With r2SCAN, we obtain for RhRu2V3 (P4/mmm) a resistivity times mean free path along worst axis of 10.5 ×10⁻¹⁶ Ω m² and a spin polarisation of current of 30 %. With r²SCAN+rVV10, we obtain for SnGe2Se2S (Cmc2_1) a volume of 31.9 Å³/atom. Calculations on ZnRhCaGe2 (I-4m2) with r2SCAN yield a mean interband ε2 from 800 to 2500 nm of 27. Calculations on ZrAsTe (Immm) with r2SCAN yield a plasma frequency of 1.16 eV, a rms Fermi velocity of 3.17 ×10⁵ m/s, a resistivity times mean free path of 126 ×10⁻¹⁶ Ω m², a lowest plasma frequency of 0.99 eV, a highest plasma frequency of 1.44 eV and a resistivity times mean free path along best axis of 89.2 ×10⁻¹⁶ Ω m². Calculations on NiPdAs6 (C2/m) with r2SCAN yield a plasma frequency of 3.39 eV, a rms Fermi velocity of 3.90 ×10⁵ m/s, a resistivity times mean free path of 18.2 ×10⁻¹⁶ Ω m², a lowest plasma frequency of 3.28 eV, a highest plasma frequency of 3.48 eV and a resistivity times mean free path along best axis of 17.4 ×10⁻¹⁶ Ω m². Calculations on SrRhPtSi2 (I-4m2) with r2SCAN yield a colour CIELAB (L*) of 71, a colour CIELAB (a*) of 6, a colour CIELAB (b*) of 5 and a colour CIELAB (C*) of 8. With r2SCAN, we obtain for Fe2Sc2C3 (C2/m) a mean Bader basin volume (Sc) of 10.1 Å³, a mean Bader basin volume (Fe) of 11.1 Å³ and a mean Bader basin volume (C) of 12.7 Å³. With r²SCAN+rVV10 shifted to the HSE06 gap, we obtain for C14H7N4O12Rb (P-1) a refractive index at long wavelengths of 1.77, an electronic permittivity of 3.14, a refractive index at 589 nm of 1.82, a birefringence at long wavelengths of 0.357, a birefringence at 589 nm of 0.396 and a Abbe number of 19. With r2SCAN, we obtain for ZnCe2BaS5 (I4/mcm) a gap slope with pressure of -54.5 meV/GPa, a calculated gap slope with log volume of 3.39 eV, a calculated least direct gap slope with log volume of 3.39 eV, a log moment slope with log volume of 0.11 and a hydrostatic bulk modulus of 62.2 GPa. Calculations on Re2K4OCl10 (I4/mmm) with r²SCAN+rVV10 yield a distance to the next valence band of its spin of 0.00 eV. Calculations on In5Ru2Zr4 (P2/m) with r2SCAN yield an interband ε2 (3 eV) of 16 and an interband ε2 (5 eV) of 11. Calculations on Co2Ta11Se8 (Pnnm) with r2SCAN yield a bulk modulus of 86 GPa.